| compound | space group | system | functional | remark | Franck–Condon energy E_FC in final charge state +3, from the ground-state geometry of initial charge state +2 [eV] | Franck–Condon energy E_FC in final charge state +2, from the ground-state geometry of initial charge state +3 [eV] |
|---|---|---|---|---|---|---|
| 4H-SiC | P63mc | P on C's site next to interstitial C, on the quasi-cubic site of C, net spin 0 μB at charge +3 and 1 μB at charge +2, in a metastable form at charge +3 | DD-r2SCAN | it has rearranged away from the named sites; the pair isn't bound at some charges; such values missed their lab check | 0.74 | 0.77 |